According to the relaxation of a second structure type (r²SCAN+rVV10), AgCuI2 (space group I-42d) has a DFT bandgap difference (α-NaFeO$_{2}$ type minus original structure) of -1.11 eV and a volume change on transformation to the α-NaFeO$_{2}$-type structure of -16.6 %. At the the relaxation of a second structure type (r²SCAN+rVV10) level, sodium aluminum dioxide (space group P4$_{1}$2$_{1}$2, no. 92) shows a DFT bandgap difference (α-NaFeO$_{2}$ type minus original structure) of 1.53 eV and a volume change on transformation to the α-NaFeO$_{2}$-type structure of -24.2 %.